Calculated properties

Compound; System; Method; Remark; Result
thermal ALD of RhSi on Si-terminated MnP-type RhSi(011) (axes b < a < c) from Rh(acac)(CO)2, then SiCl4, then H2; doses: 10 Pa for 2 s then 100 Pa for 10 s then 100 Pa for 10 s, with 5 s purges, acac: acetylacetonate; a mean-field microkinetic model on r2SCAN+rVV10//rev-vdW-DF2 (worse than guessing on published processes); "this model missed its lab check; growth from the precursor alone may be false; the precursor already loosens a ligand as it lands; the model has no sink for the precursor's carbon, so any that stays limits growth; no growth of RhSi, with solid C favoured; that may be false, as this functional puts deposition too far uphill"; "net number of Rh atoms deposited per unit area per cycle at 100 °C 0.00 atoms/nm²; net number of Si atoms deposited per unit area per cycle at 100 °C 0.00 atoms/nm²"
thermal ALD of Rh on Rh(111) from Rh(hfac)(CO)2, then Zn(C2H5)2; doses: 10 Pa for 2 s then 100 Pa for 10 s, with 5 s purges, hfac: hexafluoroacetylacetonate; a mean-field microkinetic model on optB88-vdW//rev-vdW-DF2 (worse than guessing on published processes); "this model missed its lab check; the model has no sink for the precursor's carbon, so any that stays limits growth; saturation is unsure, as dense layers rebuild the surface; no growth of Rh, with solid C favoured; that may be false, as this functional puts deposition too far uphill; a gap in growth may be false, as a full layer can jam in the model"; net number of Rh atoms deposited per unit area per cycle at 400 °C 0.0072 atoms/nm²